{"compound": "double perovskite lanthanum magnesium titanate", "method": "r2SCAN+U", "net spin moment [Bohr magnetons per atom]": 0.00}
{"compound": "Ba2Ni(OH)6", "space_group": "P21/c, monoclinic", "method": "r2SCAN+U", "net spin moment [Bohr magnetons per atom]": 0.00}
{"compound": "Pt5Au4", "space_group": "I4/mmm, tetragonal", "method": "DFT (r2SCAN)", "rigidity modulus [GPa]": 44, "Young modulus [GPa]": 124}
{"compound": "Y2Ni3Si5", "space_group": "Ibam, orthorhombic", "method": "phonons alone in r2SCAN, at 300 K", "conduction-electron mean free path at 300 K calculated with r2SCAN plus any correction for spin-orbit interaction [nm]": 11.1, "phonon contribution to the electrical resistivity at 300 K at the r2SCAN level, with any spin-orbit coupling (SOC) correction included [μΩ-cm]": 23.16}
{"compound": "CoSbTe", "space_group": "P2/m, monoclinic", "method": "r2SCAN+rVV10, with independent particles", "film extinction coefficient at 248 nm": 2.63, "optical constant n of the film at a wavelength of 248 nm": 1.57}
{"compound": "ScRhTe", "space_group": "F-43m, cubic", "method": "perturbation theory (r2SCAN)", "ε_∞ (AMSET input)": 15.1}
{"compound": "Zr2Zn", "space_group": "I4/mmm, tetragonal", "system": "(103) slab", "method": "DFT (r2SCAN)", "surface energy [J/m²]": 1.67}
{"compound": "HgTe", "space_group": "F-43m", "method": "DFT (r2SCAN)", "net spin moment [Bohr magnetons per atom]": 0.00}